Computed values

Q: What does r²SCAN on r²SCAN+rVV10 geometries give for a surface Y atom (bonded to 5 O; 1.2 Å below the surface's top heavy atom; one of 3 alike) of hydroxylated (111)-oriented slab of bixbyite Y2O3 with 3.1 bridged OH groups per nm²?
A: The Bader charge of Y (ground state) is 2.18 e and the Bader charge of Y (with the core hole, counting its charge) is 2.47 e.